Calculated properties

| Compound | Case | Method | Remark | Stable charge state (EF at VBM of orthorhombic Hf0.5Zr0.5O2) [e] | Stable charge state with the Fermi level at the CBM of orthorhombic Hf0.5Zr0.5O2 [e] |
|---|---|---|---|---|---|
| O vacancy with added H near the interface of orthorhombic Hf0.5Zr0.5O2(100) on amorphous SiO2 | 0.3 Å deep in the o-phase Hf0.5Zr0.5O2, relative to interface 1 | TASK | one site in one model; shallow levels aren't counted; the passivant doesn't stay bonded at the defect; includes a wider rearrangement of the stack; its depth differs with its charge | 3 | -1 |